Calculated properties

crystal, space group, system, theory, remark, result
the gas-phase dissociative electron attachment e⁻ + HCOOMe → CH2OCHO⁻ + H, -, parent molecule: methyl formate, B2GP-PLYP-D3(BJ)//ωB97X-D3(BJ), not checked against measurements, thermochemical threshold energy at 0 K 3.44 eV
CuCl(110) slab, -, "ligand transfer Cl* + CF3COOH → CF3COO* + HCl, which hands CF3COO to a top Cu atom (originally bonded to 3 Cl), lateral cell area of 1.60 nm²", r2SCAN+rVV10, "this method missed its lab check on barriers; a higher saddle may lie on the way; no saddle was found; the ligand ends on another atom; the whole slab distorted, so it may not be the real surface", "overall barrier (largest rise from any state to a later one, desorption included) 1.29 eV"
monoclinic HfO2, P21/c, "interstitial Au, net spin 0 μB at charge +3 and 1 μB at charge +2", hybrid DFT (HSE06), one charge is never the lowest (negative U), transition level above valence band (+3/+2) 2.17 eV; transition level below conduction band (+3/+2) 3.55 eV
C11b MoSi2(110) / about 10 Å of melt-quenched TaN / C11b MoSi2(110) junction, -, "3-sample average of small cells, stacking order bottom to top, parallel close-packed rows", DFT (r2SCAN), this method missed its lab check; a learned potential made the glass, rigid work of separation (at the weakest rigid cut) 3.87 J/m²; relaxed work of separation (at the weakest rigid cut) 2.88 J/m²
cyclo[CCCHCHCHCH]* → CCHCHCHCHC* on Ru(0001), -, -, harmonic transition-state theory on rev-vdW-DF2, this method missed its lab check on barriers, log10 of the forward rate constant in s⁻¹ (200 °C) 5.3; log10 of the forward rate constant in s⁻¹ (300 °C) 6.7; log10 of the forward rate constant in s⁻¹ (400 °C) 7.7; log10 of the backward rate constant in s⁻¹ (300 °C) -0.6
gaseous NiCl2(OH2)⁺, -, "doublet, cation of: aquadichloronickel", ωB97X-D3(BJ), -, highest Hirshfeld spin population on one Cl atom -0.30; Hirshfeld spin population on the aqua ligand 0.05
"InGaZnO4 (amorphous, low density, 5.53 g/cm³)", -, "mean spectrum of 8 random O atoms, undefected host, quenched structure no. 2, broadening width 1 eV, energies corrected to reproduce the experimental peak in ZnO", r2SCAN with half a core hole, such values missed their lab check; a learned potential made the glass, onset of the O K-edge absorption (where the cross-section reaches 0.25 Mb) 531.96 eV; centroid of the O K-edge absorption (over 528 to 548 eV) 538.94 eV; peak energy of the O K-edge absorption (1st of 3 peaks) 536.4 eV; peak energy of the O K-edge absorption (2nd of 3 peaks) 539.7 eV; peak energy of the O K-edge absorption (3rd of 3 peaks) 544.7 eV
tetragonal Ru2Al3, I4/mmm, ruthenium vacancy (V_{Ru}), DFT (r2SCAN), -, relaxation volume (125-site supercell) -1.3 Å³
"near-interface O vacancy with added NH, for a-Al2O3 on a-InGaZnO4", -, "in the amorphous InGaZnO4, 0.7 Å away from interface 2", hybrid DFT (HSE06), one site in one model; a lower structure may be missing; the passivant doesn't stay bonded at the defect; includes a wider rearrangement of the stack; not checked against measurements, binding energy (positive if bound) relative to a free NH radical (charge +2 before and after) 2.55 eV; binding energy (positive if bound) relative to a free NH radical (Fermi level at mid-gap of amorphous InGaZnO4) 2.55 eV
AlCl3 on the fully Si–Cl terminated Si(111) surface, -, "adsorbed as the whole molecule, 0.87 per square nanometre", RPBE-D3//r2SCAN+rVV10, not checked against measurements, adsorption energy (against half a free Al2Cl6 molecule) 0.27 eV
Cl atom loss on electron ionization of gaseous CH2ClCH2Cl leaving a rearranged CH2ClCH2⁺ cation and 2 free electrons, -, "parent molecule: 1,2-dichloroethane", r2SCAN-D4//ωB97X-D3(BJ), -, thermochemical threshold energy at 0 K 11.08 eV
wurtzite zinc(II) oxide, -, "ruthenium on the zinc site (Ru_{Zn}), energetically preferred configuration in each charge state", HSEsol, not checked against measurements, lowest principal value of the elastic dipole (positive if it expands the crystal) (charge 0) 5.0 eV; middle principal value of the elastic dipole (positive if it expands the crystal) (charge 0) 5.4 eV; highest principal value of the elastic dipole (positive if it expands the crystal) (charge 0) 7.5 eV
an isolated pair of neutral Ar and Sb atoms, -, "lowest electronic state found, head-on collision, by centre-of-mass energy", scalar-relativistic ωB97M-V, not checked against measurements, distance of closest approach (at 1 eV) 2.657 Å; distance of closest approach (at 3 eV) 2.150 Å; distance of closest approach (at 10 eV) 1.758 Å; distance of closest approach (at 30 eV) 1.456 Å; distance of closest approach (at 100 eV) 1.131 Å; distance of closest approach (at 300 eV) 0.844 Å
the gas-phase dissociative electron attachment e⁻ + WF4(NH2) → WF4 + NH2⁻, -, -, B2GP-PLYP-D3(BJ)//ωB97X-D3(BJ), not checked against measurements, thermochemical threshold energy at 0 K 3.01 eV
the gas-phase dissociative electron attachment e⁻ + GeH3(iPr) → GeH3 + iPr⁻, -, -, PBE0-D3(BJ)//ωB97X-D3(BJ), not checked against measurements, thermochemical threshold energy at 0 K 3.30 eV
rutile stannic oxide, -, "niobium on the tin site (Nb_{Sn}), defect charge of +1", DFT (r2SCAN), -, Bader charge of O (mean over 6 atoms 2.0 Å from the defect's centre) -1.25 e; Bader charge of Sn (mean over 2 atoms 3.2 Å from the defect's centre) 2.58 e; Bader charge of O (mean over 4 atoms 3.6 Å from the defect's centre) -1.28 e; Bader charge of Sn (mean over 3 atoms 3.7 Å from the defect's centre) 2.58 e